First-principles data

## Cu₄PdSb (space group F4̄3m), neutral Sb-on-Cu antisite (SbCu), 24-atom supercell, referenced to the pure elements
SevenNet-0 (machine-learned potential) results
defect formation energy: 0.8 eV

## ZnKP (space group P6₃/mmc), (112̄0) face, 8.1 Å thick
PET-MAD-S 1.6+D3(BJ) (machine-learned potential) results
surface energy γ: 0.8 J/m^2

## W₃NbCN₃ (space group P6̄m2), substitutional Sb impurity at the W site (SbW), 1-in-9 replacement
HSE06 hybrid DFT results
substitutional energy: 4.6 eV

## MgNaAsO₄ (space group I4̄), substitutional Mo impurity at the As site (MoAs), 1-in-5 replacement
r²SCAN+rVV10 results
remark: doubtful: the result may have an error that comes from the set-up or the analysis
max. atomic spin moment m_s: 0.539 Bohr magnetons

## AgBrCl (space group Cm), two-dimensional (2D) nanosheet, 2 monolayers
r²SCAN+D3(BJ) results
remark: doubtful
work function Φ: 6.5 eV

## NiCo₂Rb₂S₄ (space group Fmmm)
r²SCAN+rVV10 results
remark: doubtful
hole effective mass m_h* harmonically averaged over directions: 3.067 m0

## Cd2ZnSe3 (space group P31m), S substituting for Se (next to 3 Cd and 1 Zn), 1 in 18
DFT-LDA results
remark: doubtful: it includes the strain energy of another functional's geometry
substitutional energy: -0.4 eV

## PdNbGe (space group P6̄2m), neutral missing Nb atom (VNb), 27-atom supercell, referenced to the pure elements
DFT-LDA results
remark: doubtful: it includes the strain energy of another functional's geometry
defect formation energy: 1.4 eV

## AlZr₆As₂ (space group P6̄2m)
r2SCAN meta-GGA results
bulk modulus: 124 GPa

## Ir₂Te₃ (space group Pbcn)
r2SCAN meta-GGA results
enthalpy of formation: -0.3 eV atom⁻¹

## Ti₆ZrSb₆ (space group P6/mmm)
PET-MAD-S 1.6 (machine-learned potential) results
remark: without LO-TO splitting
highest optical phonon frequency at Γ: 271 cm^-1

## rhombohedral Bi (space group R-3m), Y substituting for Bi, 1 in 32
DFT-LDA results
remark: doubtful: it includes the strain energy of another functional's geometry
substitutional energy: -1.2 eV